Simulation summary

Crystal & Case & Method & Remark & Result \\
\hline
N on O's site with added F near the interface of amorphous SiO2 on amorphous InGaZnO4 (model 2) & 6.4 Å into the amorphous InGaZnO4 from interface 1 & HISS & one site in one model; its depth differs with its charge; not checked against measurements & detachment energy of fluorine as a free atom, with the charge state staying at -1 2.33 eV; detachment energy of fluorine as a free atom when the Fermi level lies at the conduction band edge of amorphous InGaZnO$_{4}$ 4.39 eV \\
oxygen vacancy with incorporated fluorine near the interface between amorphous Al$_{2}$O$_{3}$ and the amorphous InGaZnO$_{4}$ beneath it & within non-crystalline InGaZnO$_{4}$, 2.5 Å from interface no. 2 & HSE06 hybrid DFT & one site in one model; a nearby site is lower; a lower state of another sort isn't counted; a lower structure may be missing; not checked against measurements & E$_{bind}$ of F (isolated-atom reference, positive = stable against loss of the atom), E$_{F}$ at the amorphous InGaZnO$_{4}$ VBM 2.65 eV; binding energy of F relative to a free F atom (positive if bound), Fermi level at midgap of amorphous InGaZnO$_{4}$ 3.96 eV \\